Simulation summary

SnPb3S3Se (Pmmm) by PET-OMat-S (machine-learned potential) (remark: doubtful: the cell and its end members may not have kept one structure) => enthalpy of mixing ΔH_mix from the Pmmm end members Pb4S3Se and Sn4S3Se 3.580 meV per atom
orthorhombic Sn2Pb2S3Se (Pmmm) by MS-PBEl (remark: doubtful: the cell and its end members may not have kept one structure) => enthalpy of mixing ΔH_mix from the Pmmm end members Pb4S3Se and Sn4S3Se 11.40 meV per atom